DFT results

Compound  Case  Functional  Remark  Result
the aqueous oxidation of the Si-Si bond of Si(SiH3)2F-SiH3 (a cluster model of silicon) by HO2⁻  3 further explicit waters, etchant at 1 mol/L, multistep oxidation  DLPNO-CCSD(T)/CBS//B3LYP-D4 plus ωB97M-V/SMD solvation  this method missed its lab check; rough, as its top isn't a saddle  overall free-energy barrier ΔG‡ (25 °C, largest climb from the reactants or any earlier minimum, even an off-pathway one) 30.5 kJ mol⁻¹; log10 of the pseudo-first-order Eyring rate constant per bond in s⁻¹ at 25 °C and 1 mol/L etchant 7.5
aqueous Ge–Ge bond scission in the Ge model cluster GeH(GeH3)F–GeH3 by HF  3 further explicit waters, etchant at 1 mol/L, associative path  PBE0-D3(BJ)/SMD//B3LYP-D4  this method missed its lab check; ωB97M-V's barriers for Ge and SiGe are far above those from measured etch rates  largest free energy barrier at 25 °C measured from the reactants or any preceding minimum 145.8 kJ mol⁻¹; log10 of the pseudo-first-order Eyring rate constant per bond in s⁻¹ at 25 °C and 1 mol/L etchant -12.7
Ge-Ge scission by OH⁻(aq) (Ge model cluster: Ge(GeH3)(OH)2-GeH3)  3 further explicit waters, etchant at 1 mol/L, associative path  ωB97M-V/SMD//B3LYP-D4  this method missed its lab check; ωB97M-V's barriers for Ge and SiGe are far above those from measured etch rates  largest free energy barrier at 25 °C measured from the reactants or any preceding minimum 74.5 kJ mol⁻¹; log10 of the pseudo-first-order Eyring rate constant per bond in s⁻¹ at 25 °C and 1 mol/L etchant -0.3; log10 k_Eyring (second order, per bond, k in L mol⁻¹ s⁻¹, dilute limit, 25 °C) -0.3
Si-Ge bond oxidation by H2O2 + HF in water (SiGe, cluster model Si(GeH3)(OH)2-GeH3)  3 further explicit waters, etchant at 1 mol/L, its parts already together, an alternative to the lowest path found, multistep oxidation  LC-ωPBE-D3(BJ)/SMD//B3LYP-D4  this method missed its lab check; ωB97M-V's barriers for Ge and SiGe are far above those from measured etch rates  largest free energy barrier at 25 °C measured from the reactants or any preceding minimum 111.0 kJ mol⁻¹